We ran r²SCAN on KNa2PO3S [Cm] (-1% biaxial strain in the (001) plane) and found that its longest distance from O to its first shell of neighbours is 1.536 Å and its strain normal to the (001) plane is 0.670 %. When Ba4P2O [Cmce] (biaxial ε_∥ = -1%, (001) plane) is calculated with r²SCAN, the longest distance from O to its first shell of neighbours is 2.945 Å and the strain normal to the (001) plane is 0.979 %. When post-perovskite magnesium metagermanate (biaxial ε_∥ = +1%, (100) plane) is calculated with r²SCAN, the longest distance from O to its first shell of neighbours is 2.034 Å and the strain normal to the (100) plane is -0.208 %. We ran r²SCAN on CsKWO2F4 [Cm] (biaxial ε_∥ = -1.5%, (001) plane) and found that its longest distance from O to its first shell of neighbours is 1.805 Å and its strain normal to the (001) plane is 0.973 %. We ran r²SCAN on ZrMo2O8 [Pmn21] and found that its longest distance from O to its first shell of neighbours is 2.051 Å. When B-vanadium pentoxide [C2/c] (biaxial ε_∥ = +1.5%, (010) plane) is calculated with r²SCAN, the longest distance from O to its first shell of neighbours is 1.795 Å and the strain normal to the (010) plane is -1.126 %. We ran HSE on Na4H2O2BrCl [Pm] (uniaxial [010] strain of -1%) and found that its longest distance from O to its first shell of neighbours is 0.961 Å and its mean transverse strain is 0.309 %. We ran r²SCAN on ordered Mg0.75Zn0.25O [C2/m] (biaxial ε_∥ = -1.5%, (100) plane) and found that its longest distance from O to its first shell of neighbours is 2.123 Å and its strain normal to the (100) plane is 0.680 %. When Bi2In2S5O [P1] is calculated with r²SCAN, the longest distance from O to its first shell of neighbours is 2.302 Å. When Sr2SnO4 (strontium orthostannate) [Cmce] (under an applied pressure of 5 GPa) is calculated with HSE, the longest distance from O to its first shell of neighbours is 2.040 Å and the change in volume is -3.659 %. When Mg2Sc2MoWO8 [C2/m] (-1.5% uniaxial strain along [010]) is calculated with HSE (remark: not the ground state), the longest distance from O to its first shell of neighbours is 2.136 Å and the mean transverse strain is 0.495 %. We ran r²SCAN on SrTiSi2O7 [Cmcm] (+0.75% uniaxial strain along [001]) and found that its longest distance from O to its first shell of neighbours is 1.664 Å and its mean transverse strain is -0.178 %. When wolframite-type magnesium molybdate [P2/c] (biaxial ε_∥ = -2.4%, (001) plane) is calculated with r²SCAN, the longest distance from O to its first shell of neighbours is 2.151 Å and the strain normal to the (001) plane is 1.728 %. When Ca3CdO4 [Pmmm] (biaxial ε_∥ = -0.5%, (001) plane) is calculated with r²SCAN, the longest distance from O to its first shell of neighbours is 2.397 Å and the strain normal to the (001) plane is 0.337 %. We ran r²SCAN on cristobalite-type PNO [I2_12_12_1] (biaxial ε_∥ = +1%, (010) plane) and found that its longest distance from O to its first shell of neighbours is 1.595 Å and its strain normal to the (010) plane is -0.024 %. When M-yttrium tantalate [C2/c] (uniaxial [100] strain of +3%) is calculated with HSE, the longest distance from O to its first shell of neighbours is 1.919 Å and the mean transverse strain is -0.955 %. We ran HSE on Li2O [Pnma] (+0.8% uniaxial strain along [100]) and found that its longest distance from O to its first shell of neighbours is 2.078 Å and its mean transverse strain is -0.184 %. When β-selenium dioxide (biaxial ε_∥ = -1.6%, (001) plane) is calculated with r²SCAN+D3(BJ), the longest distance from O to its first shell of neighbours is 1.800 Å. We ran r²SCAN on ZrO2 [Pca21] (+0.5% biaxial strain in the (010) plane) and found that its longest distance from O to its first shell of neighbours is 2.287 Å and its strain normal to the (010) plane is -0.341 %. When monoclinic HfO2 [P21/c] (at 4 GPa) is calculated with r²SCAN, the longest distance from O to its first shell of neighbours is 2.223 Å and the change in volume is -2.179 %. When wolframite-type magnesium tungstate [P2/c] (biaxial ε_∥ = -1%, (001) plane) is calculated with HSE, the longest distance from O to its first shell of neighbours is 2.119 Å and the strain normal to the (001) plane is 0.676 %. We ran HSE on GaTaO4 (gallium tantalate) [Cmmm] (uniaxial [010] strain of +1%) and found that its longest distance from O to its first shell of neighbours is 2.087 Å and its mean transverse strain is -0.147 %. We ran r²SCAN on Ba3SiO [Imma] (at 4.5 GPa) and found that its longest distance from O to its first shell of neighbours is 2.665 Å and its change in volume is -8.647 %. When Al3GaO6 [Pc] (-2% uniaxial strain along [010]) is calculated with r²SCAN, the longest distance from O to its first shell of neighbours is 2.194 Å and the mean transverse strain is 0.492 %.